{"formula": "gaseous ethyldimethylamine (NEtMe2)", "case": "C atom (bonded to 3 H and N; one of 2 alike), isolated molecule", "xc": "r2SCAN on r2SCAN+rVV10 geometries", "ground-state q_Bader(C) [e]": 0.39, "net Bader charge of the core-ionized carbon atom, core-hole charge included [e]": -0.77}
{"formula": "α-beryllium oxide", "case": "Be-site In", "xc": "DFT (r2SCAN)", "QTAIM charge of the In atom with the defect in the +1 charge state [e]": 1.90, "QTAIM charge of the In atom with the defect in the 0 charge state [e]": 1.37, "QTAIM charge of the In atom with the defect in the -1 charge state [e]": 0.80, "QTAIM charge of the In atom with the defect in the -3 charge state [e]": -0.53}
{"formula": "Cl-passivated Si(111)", "case": "reaction GeH4(g) + Cl* → H* + GeH3Cl(g) (exchange with a surface group; the two bonds swap partners) at a surface Si atom, lateral cell area of 1.15 nm²", "xc": "rev-vdW-DF2//r2SCAN+rVV10", "remark": "not checked against measurements", "Ea from the adsorbed state [eV]": 2.05, "relative energy of the transition state (zero = separated reactants) [eV]": 1.91, "backward barrier from the adsorbed products [eV]": 1.95, "ΔE‡_overall, largest rise from any state to a subsequent one, desorption step included [eV]": 2.05}
{"formula": "zinc blende GaN with Nd on 33.3% of the cation sites", "case": "stress-free, one quasi-random Ga32Nd16N48 cell", "xc": "DFT (r2SCAN)", "remark": "not checked against measurements; sensitive to the k-mesh or electronic state", "relative energy with respect to the wurtzite phase [meV per formula unit]": 52.1}
{"formula": "an isolated pair of neutral Ar and Ni atoms", "case": "lowest electronic state found, head-on collision, by centre-of-mass energy", "xc": "scalar-relativistic ωB97M-V", "remark": "not checked against measurements", "closest-approach distance at 1 eV [Å]": 1.979, "closest-approach distance at 3 eV [Å]": 1.676, "closest-approach distance at 10 eV [Å]": 1.411, "closest-approach distance at 30 eV [Å]": 1.171, "closest-approach distance at 100 eV [Å]": 0.902, "closest-approach distance at 300 eV [Å]": 0.693}
{"formula": "α-quartz silica", "case": "P–H complex (P_Si–H_i), charge +1, spin 1/2, about C1 symmetry, nucleus: O with 2 Si at 1.62 Å, 3.22 Å from the atom with the most spin", "xc": "hybrid DFT (HSE06)", "remark": "this charge is never the stable one", "isotropic part of the ¹⁷O hyperfine tensor [MHz]": -8.12, "oxygen-17 anisotropic hyperfine constant b, defined by A∥ = a + 2b [MHz]": -1.84, "¹⁷O CQ [MHz]": -5.27, "asymmetry parameter η": 0.31, "N↑ − N↓ in the atom's Voronoi cell [electrons]": 0.017, "l = 0 projected spin population in the atom's PAW sphere [electrons]": 0.001}
{"formula": "Cs–W pair (neutral atoms, isolated)", "case": "lowest state identified, atoms colliding head-on, vs. initial relative kinetic energy", "xc": "scalar-relativistic ωB97M-V", "remark": "not checked against measurements", "closest-approach distance at 300 eV [Å]": 1.017, "closest-approach distance at 1000 eV [Å]": 0.758, "closest-approach distance at 3000 eV [Å]": 0.558}
{"formula": "Ir_i in amorphous W4N", "case": "geometry-optimized from the largest cavities, site average", "xc": "PBEsol on r2SCAN geometries", "remark": "not checked against measurements; a learned potential made the glass", "insertion energy relative to bulk Ir [eV]": 0.07}
{"formula": "the reaction CH3C(O)O* → CH2C(O)O* + H* on Mo(321)", "xc": "rev-vdW-DF2", "remark": "this method missed its lab check", "reaction barrier measured from the adsorbed reactant [eV]": 0.83}
{"formula": "CH3CH2CH2CH2/Pt(111)", "xc": "RPBE//rev-vdW-DF2", "remark": "the same calculation in rev-vdW-DF2 missed its lab check", "formation energy w.r.t. CH4(g) + H2(g) [eV]": 3.19}
{"formula": "oxygen vacancy in amorphous indium–gallium–zinc oxide (In:Ga:Zn atomic ratio 4:2:3)", "case": "model 2 (168 atoms/cell)", "xc": "HISS + transition-state theory with r2SCAN prefactors", "remark": "a learned potential made the glass; not checked against measurements", "activation energy of the defect diffusion coefficient, charge +2, 100–400 °C [eV]": 1.42, "Arrhenius pre-exponential of the diffusivity as log10(D0 in cm²/s), q = +2, T = 100–400 °C": -1.2}
{"formula": "a-HfO2 with OH coverage of 6.7 nm⁻²", "case": "W atom (bonded to 6 F, and to O of the surface) of intact adsorbed WF6, areal coverage of 0.84 per square nanometer", "xc": "r2SCAN on r2SCAN+rVV10 geometries", "remark": "one small patch, and a learned potential made the glass; partly dissociated, with a bond stretched by over 18%; a bond of the surface opens", "ground-state q_Bader(W) [e]": 3.27}